First-principles data

Crystal & Case & Method & Remark & Smallest bonded Ru–Ru distance [Å] & Ru-Ru bond length (max) [Å] & Ru–Ta(ads) bond length [Å] \\
\hline
adsorbate-free Ru(0001) & surface Ru atom (bonded to 9 Ru, and to Ta of the adsorbate; level with the adsorbate-free surface's top heavy atom) beside the adsorbed product of the step TaCl5 → TaCl4* + Cl*, coverage 0.99 per nm² & r2SCAN+rVV10 & the product may have lower forms & 2.60 & 2.82 & 2.38 \\